Computed values

compound & space group & case & theory & remark & result \\
\hline
freestanding HfO₂ membrane with (011) faces and 8 cation layers, derived from the polar oIII polymorph (Pca2_1) & - & polar axis c, with 3 × (O added as a peroxide) on each face per 37 Å² cell & LDA on r²SCAN+rVV10 geometries & not checked against measurements; includes the effect of the field from its faces' net charge & slab energy in excess of the bulk crystal and free O₂ at 0 K, divided by the total area of both surfaces 2.049 J m⁻²; relative energy ΔE taking the bulk m-phase (P21/c) and isolated O₂ at 0 K as zero 642.2 meV per cation \\
a-InGaZnO (In:Ga:Zn = 1:1:2) & - & Zn atom (bonded to 3 O; to 4 O without the defect; 1.69 Å from the defect) at an O vacancy (charge 0; the missing O was bonded to 2 In and 2 Zn; nearest metals Zn at 1.7 Å, In at 2.0 Å, In at 2.1 Å, Zn at 2.4 Å and In at 3.2 Å) & HSE06 on r²SCAN geometries & such values missed their lab check; a learned potential made the glass & C_Q (e²qQ/h) of ⁶⁷Zn 26.5 MHz \\
Ir(cyclo[CH2CHCHCHCHCH])(EtCp) adsorbed on Ir(111) & - & - & rev-vdW-DF2 & - & q_Bader(ads) 0.12 e; work-function difference between the surface with and without the adsorbate, one adsorbate per 1.61 nm² -1.44 eV; maximum harmonic vibrational wavenumber of the adsorbate 3151 cm^-1 \\
β-gallium(III) oxide & - & Si-on-Ga substitution paired with a Ga vacancy (SiGa–VGa), charge -1, spin 1/2, on the Ga site with 4 O at a mean 1.84 Å and the Ga site with 4 O at a mean 1.84 Å, about Cs symmetry, nucleus: Ga with 4 O at 1.84 Å, 4.24 Å from the atom with the most spin & r²SCAN on HSE06 geometries & this charge is never the stable one & ⁶⁹Ga quadrupolar coupling constant CQ 17.7 MHz; spin-up minus spin-down electron count in the atom's Voronoi cell 0.004 electrons \\
surface step RhF₆* + AlI₂* → RhF₅* + AlFI₂* on the Al/Rh-terminated (110) face of RhAl & - & - & optB88-vdW//rev-vdW-DF2 & this method puts whole depositions too far uphill; a pose with a barely broken bond is lower; a bond is so stretched that an adsorbate may be little more than its pieces & energy change of the surface reaction, each species adsorbed on its own -4.61 eV \\
SiO₂ on fully strained Si₀.₇₅Ge₀.₂₅(110) (a∥ = a_Si) & - & Si dangling bond (backed by three Si, a centre of the Pb family) near the interface, 0.8 Å into the Si0.75Ge0.25 from interface 2 & HSE06 & one site in one model; this method failed its lab check on Si and SiC & thermodynamic charge transition level ε(0/-1) referenced to the Si₀.₇₅Ge₀.₂₅ valence band maximum 0.85 eV \\
interstitial F at the Σ11 (113)[1-10] symmetric tilt grain boundary in fluorite NiSi2 & - & one solute atom per 0.72 nm² & r2SCAN & not checked against measurements & effect of solute on work of separation, per solute atom, Rice-Wang (positive = cohesion-enhancing, negative = embrittling), ground-state solute site on either fracture surface -1.14 eV; change in ideal work of separation per area, solute in its most stable free-surface site on either side -0.25 J m⁻²; surface segregation energy from an interstitial site in bulk NiSi₂, solute at its most stable site on either fracture surface (negative if bound) -3.48 eV \\
amorphous InGaZnO₄ & - & Zn atom (bonded to 4 O and 1 H; to 4 O without the defect; 1.72 Å from the defect) at an O vacancy holding two H (charge 0; as two H on metals; the missing O was bonded to 1 Ga and 3 Zn; nearest metals Zn at 1.7 Å, Zn at 1.9 Å, Zn at 2.5 Å, Ga at 3.1 Å and In at 3.4 Å) & r2SCAN & not checked against measurements; a learned potential made the glass; with the core hole its sign may differ & initial-state contribution to the Zn 1s binding energy shift from the average over Zn atoms in the defect-free film 0.39 eV; initial-state Zn 1s core-level binding energy shift relative to the same atom in the defect-free structure -0.04 eV \\
the gas-phase reaction HfMe2 → HfMe + Me & - & - & a collision-limit estimate on PBE0-D3(BJ) & not checked against measurements; spin-orbit coupling is treated only roughly & upper limit of log10 k∞ (k∞ in s⁻¹) at 200 °C -16.3; upper limit of log10 k∞ (k∞ in s⁻¹) at 300 °C -10.6; upper limit of log10 k∞ (k∞ in s⁻¹) at 400 °C -6.5 \\
silicon & Fd-3m, no. 227 & aluminum interstitial at the 30° Shockley partial, Burgers vector 1/6⟨112⟩, line along ⟨110⟩, glide plane (111), core structure: glide set, with its core atoms paired along the line, one defect per 15.4 Å of line & r2SCAN & - & shortest interatomic distance to Al at the core in charge state +1 2.64 Å; Loewdin partial charge of the aluminum atom at the dislocation core, for overall defect charge +1 0.26 e; lowest-energy site to core center distance (q = +1) 0.6 Å; excess Voronoi volume, in the undecorated dislocation core, of the lowest-energy site for defect charge +1 4.4 % \\
gaseous [Ga(OH)3]2 & - & - & PBE0-D3(BJ) & - & shortest Ga-O bond length (center to ligand) 1.775 Å; maximum centre–ligand Ga–O bond distance 1.935 Å; IAO partial charge of the central Ga atom 1.27 e; Bader partial charge on the Ga centre 1.95 e; r(M···M) between the two central atoms 2.923 Å \\
indium(III) phosphide & F-43m, no. 216 & In-site Si in the core of the 90° In-core Shockley partial, Burgers vector 1/6⟨112⟩, line along ⟨110⟩, glide plane (111), core structure: glide set, with the double-period reconstruction, one defect per 16.7 Å of line & HSE06 on r²SCAN geometries & the same calculation in r2SCAN missed its lab check in Si; includes the potential of a charged line, which depends on the cell & dislocation binding energy of the defect with charge +1, positive if attractive 0.72 eV \\
nickel monosilicide & Pnma, no. 62 & bound F–vacancy pair, with the vacancy on the Si site, & r²SCAN+rVV10 on rescaled r²SCAN geometries & not checked against measurements & log10 of the vacancy concentration per host atom required to trap 50% of the F at 100 °C -34.5; log10 of the vacancy concentration per host atom required to trap 50% of the F at 400 °C -19.2; log10 of the vacancy concentration per host atom required to trap 50% of the F at 800 °C -12.1 \\
AlN(10-10) slab with 6.5 HBr per nm² adsorbed on its originally bare surface & - & 0.93 nm² cell & r²SCAN+rVV10 & from a provisional projection & back-bond strength as mean ICOHP before modification, Al–N bonds that stay intact at surface Al bonding to 1 added Br -6.41 eV; bond-averaged ICOHP for intact back bonds from surface Al with 1 added Br to neighboring N, after modification -5.31 eV \\
a rearranged form of fluorinated monoclinic ZrO2(-111), with F, after adsorbing 6.0 HF per nm² & - & 1.33 nm² cell & r²SCAN+rVV10 & a rebuilt layer, which a real surface needn't reach & average Bader charge before modification on lifted surface Zr bonded to 2 added F 2.77 e; final mean Bader charge on lifted surface Zr with 2 bonds to added F 2.86 e; mean length of the intact back bonds to F before the modification (lifted surface Zr bonded to 2 F of the added atoms) 2.144 Å; mean length of the intact back bonds to F after the modification (lifted surface Zr bonded to 2 F of the added atoms) 2.153 Å \\
ZrCp(NMe2)3 adsorbed on hydroxylated α-Al2O3(0001), with 15.3 bridging OH per nm² & - & coverage 0.73 per nm², intact & r²SCAN+rVV10 & - & distortion energy of the surface on adsorption 0.05 eV; E_def(adsorbate) 0.19 eV; interaction energy of the deformed adsorbate and surface -1.36 eV; ΔEc,nl on adsorption (nonlocal dispersion term) -0.74 eV \\
dissociation of SnH(OH)₂⁻ into Sn(OH)₂⁻ and H in the gas phase & - & - & ωB97M-V//ωB97X-D3(BJ) & not checked against measurements & energy of dissociation at 0 K 2.78 eV \\
wurtzite GaN doped with 25% Sc on the cation sites & - & (0001) film at -3% biaxial strain, one quasi-random Ga36Sc12N48 cell, uniform polarization reversal through the layered hexagonal structure & HSE06 on r²SCAN+rVV10 geometries & - & calculated band gap (at the transition state) 3.09 eV \\
reaction AlH(Cp)* → Al(Cp)* + H* on Al-terminated γ-TiAl(110) & - & - & harmonic transition-state theory on optB88-vdW//rev-vdW-DF2 & the same calculation in rev-vdW-DF2 missed its lab check on barriers & decadic logarithm of the forward rate coefficient in s⁻¹ at 200 °C 8.7; decadic logarithm of the forward rate coefficient in s⁻¹ at 300 °C 9.6; decadic logarithm of the forward rate coefficient in s⁻¹ at 400 °C 10.2; log10 of the reverse reaction rate per site in s⁻¹ at unit coverages and 300 °C 6.1 \\
gallium zinc oxide (amorphous, 5 Ga per 1 Zn) & - & Ga atom (bonded to 4 O; 3.74 Å from the defect) at interstitial H (charge -1; as H on metal; nearest metals Ga at 1.6 Å, Ga at 2.5 Å, Ga at 2.8 Å, Ga at 3.0 Å and Ga at 3.3 Å) & HSE06 on r²SCAN geometries & such values missed their lab check; a learned potential made the glass; usually not the lowest form at this charge & nuclear quadrupole coupling constant C_Q of ⁷¹Ga -18.7 MHz \\
silanol-terminated SiO₂ (α-cristobalite, (101) face) with 4.9 single ≡Si–OH sites per nm² & - & C atom (in a molecule with no bond to the surface; bonded to 3 C and Ru; one of 3 alike) of intact adsorbed (2,4-dimethylpentadienyl)(ethylcyclopentadienyl)ruthenium, coverage 0.61 per nm² & r²SCAN on r²SCAN+rVV10 geometries & - & Bader effective charge of carbon in the ground state -0.15 e; final-state Bader charge of C, including the core-hole charge -1.19 e; core-hole-induced increase in the adsorbate's Bader electron count (overestimates CT) 0.06; initial-state C 1s CLS range over like atoms (max − min) 0.19 eV \\
a single Mo adatom on two layers of pseudomorphic Ag on Mo(110) & - & - & PBEsol & not checked against measurements; the added element's arrangement is assumed & Ed (hopping, easiest direction) 0.326 eV; energy barrier for the exchange mechanism with a surface atom 0.828 eV \\
HZO & Pc, no. 7 & W-on-Hf substitution paired with a Zr vacancy (WHf–VZr), polar orthorhombic phase, Hf and Zr in alternate (001) planes, charge -2, atom: O with 1 W at 1.83 Å, 1 Hf at 2.34 Å and 1 Zr at 2.39 Å, 1.8 Å from the defect & r2SCAN & - & ground-state partial charge on oxygen from Bader analysis -1.15 e; defect-induced change in the Bader charge on oxygen 0.17 e \\
(La, Al) co-substituted perovskite SrTiO₃ (1 La on Sr sites and 1 Al on Ti sites per 8 formula units) & - & one quasi-random cell, stress-free, space group P1, pseudocubic axes a ≤ b ≤ c, single domain at 0 K and fixed strain & r²SCAN+rVV10 with PBEsol's Born charges and ε∞ & this method missed its lab check; the cell is polar, so this may be a frozen ferroelectric's response; omits the quantum motion that keeps real SrTiO3 non-polar & relative permittivity εr in the a direction from the D–E chord between ±1 MV/cm 138; change in a-axis polarization from 0 to 1 MV/cm for the field polarity with the smaller response 11.63 μC/cm2; energy storage density at 1 MV/cm along the a axis, in the stiffer sense 4.83 J/cm³; electric-field-induced polarisation at 1 MV/cm along the softer of the ±a directions 12.63 μC/cm2; dielectric energy density under 1 MV/cm applied in the more polarizable sense along a 5.13 J/cm³ \\
CsCl-type RhIn & Pm-3m & r2SCAN structure & LAK + Boltzmann transport with a constant mean free path & the same calculation in r2SCAN missed its lab check; the lattice has imaginary phonons at 295 K in one or more functionals; the mean Hall coefficient's sign depends on the scattering that is assumed & weak-field ordinary Hall coefficient at 295 K -2.04 ×10⁻¹⁰ m³/C \\
initially clean anatase TiO₂(101) after adsorption of 5.2 HF/nm² & - & 1.16 nm² cell & HSE06//r²SCAN+rVV10 & - & E_vac(modified) − E_vac(unmodified), each relative to the potential deep in the slab 0.30 eV \\
rhombohedral molybdenum disulphide & - & C-on-S substitution (CS), on the 3a site with 3 Mo neighbours at a mean 2.40 Å & DD-RSH-CAM & a further charge may be stable & highest stable charge q 0.00 e; lowest stable defect charge state -1 e \\
a-Ta₂O₅ with a surface OH coverage of 4.7 per nm² & - & reaction Ru(tmm)(CO)3 → Ru(tmm)(CO)2* + CO (Ru(tmm)(CO)3 = tricarbonyl(trimethylenemethane)ruthenium) at a full inhibitor layer of bis(dimethylamino)dimethylsilane (bound by SiMe2(NMe2)2 + H* → SiC4H12N* + C2H7N; 3.1 per nm²), less one molecule per cell,, 1.27 nm² cell, gas at 10 Pa & transition-state theory on optB88-vdW//r²SCAN+rVV10 & not checked against measurements; one patch of a glass that a learned potential made; other bonds change too; the slab has a lower form; with estimated vibrations & log10 k_fwd (k_fwd in s⁻¹, adsorbed reactant) at 250 °C -3.4 \\
complex formed by Al(CH₃)₃ and Si(O)(OSiH₃)₂ before they react in the gas phase to yield Al(OSi(CH₃)(OSiH₃)₂)(CH₃)₂ & - & singlet; second reactant: a molecular model of a silanone, which is an Si=O; surface modeled: silica & ωB97M-V//ωB97X-D3(BJ) & not checked against measurements & ΔH_298 with respect to the isolated reactants -27.9 kJ/mol \\
zinc-blende gallium(III) phosphide & - & P vacancy (VP), charge -2, spin 1/2, about C2 symmetry, nucleus: Ga with 3 P at 2.39 to 2.58 Å and 1 Ga at 2.73 Å, 3.25 Å from the atom with the most spin, mean of 2 alike & HSE06 & this charge is never the stable one; rough, as it's sensitive to the k-mesh; the isotropic part lacks core polarization & ⁶⁹Ga A-tensor eigenvalue of least magnitude 347 MHz; ⁶⁹Ga principal hyperfine coupling constant (second largest in magnitude) 349 MHz; principal value of A(⁶⁹Ga) with the greatest magnitude 381 MHz \\
H₃PO₄-assisted hydrolysis of the Si–N bond in the SiCN cluster model Si(OH)₃-N(CH₃)₂ in aqueous solution & - & 3 further explicit waters, etchant at 1 mol/L, associative path & r²SCAN-D4/SMD//B3LYP-D4 & this method missed its lab check; ωB97M-V's Si-N barriers are far below those from measured etch rates & free energy of activation ΔG_act (25 °C, max. rise from reactants or any prior minimum, even off-path) 26.9 kJ/mol; log₁₀(k_TST/s⁻¹) per bond (25 °C, [etchant] = 1 M) 8.1 \\
polar orthorhombic (space group No. 29, Pca2_1) Hf₀.₅Zr₀.₅O₂ containing W on 6.25% of cation sites and compensating cation-site vacancies on 3.12% of cation sites & - & stress-free, one quasi-random Zr15Hf14W2O64 cell, uniform polarization reversal through the tetragonal structure & LDA & not checked against measurements; the tetragonal structure is distorted & polarization reversal barrier 43.5 meV per formula unit; reaction energy of polarization switching, E_final − E_initial, without dopant rearrangement 2.1 meV per formula unit; Psp (half the switching charge along c) 57.6 μC/cm2 \\